First-principles data

Crystal  System  Functional  Remark  Energy of reaction for the conversion [eV]
pristine rutile SnO₂(110)  reaction Sn* + 2 Al(C2H5)3(g) → [2 Al in Sn's place, with 2 C2H5 adsorbed]* + Sn(C2H5)4(g) at a top Sn atom (originally bonded to 5 O), surface area of 1.29 nm² per cell  HSE06-D3(BJ)//r2SCAN+rVV10  not checked against measurements; a state may be metastable; sensitive to the slab's thickness  -8.61
clean CaO(100)  reaction Ca* + WCl6(g) → [1 W in Ca's place, with 4 Cl adsorbed]* + CaCl2(g) at a top Ca atom (originally bonded to 5 O), surface area of 1.37 nm² per cell  RPBE//r2SCAN+rVV10  not checked against measurements  -4.90